formula	symmetry	expt.	theory	result
Pt2In3	P-3m1	-	r2SCAN	mean atomic volume 20.1 Å3/atom
BiVO4 (bismuth vanadium tetraoxide)	Pbcn, No. 60	BiVO4 (C2/c): bulk modulus = 150 GPa	r2SCAN	B0 89 GPa
La-Hg compound LaHg2	P6/mmm, No. 191	-	r2SCAN	magnetization M 0.08 μB per atom
lead tin selenide (PbSnSe2)	R-3m, No. 166	-	G0W0@r²SCAN	τe at 2 eV (G₀W₀) 27.8 fs; electron IMFP at 2 eV (G0W0) 30.2 nm; electron IMFP at 5 eV (G0W0) 2.7 nm; hot-hole lifetime at 2 eV (G0W0) 29.3 fs; hole IMFP at 2 eV (G0W0) 20.0 nm
lead palladium oxide (PbPd3O6)	Cmmm, No. 65	-	r2SCAN	heat of formation -0.68 eV per atom
X1-erbium oxyorthosilicate	-	-	r2SCAN	B0 148 GPa
HfGeO4 (hafnium germanate)	I4_1/a, No. 88	-	r2SCAN	electronic dielectric permittivity εel (r2SCAN meta-GGA) 4.34
Fe5Ge	P-3m1	-	r2SCAN	mean atomic volume 12.0 Å3/atom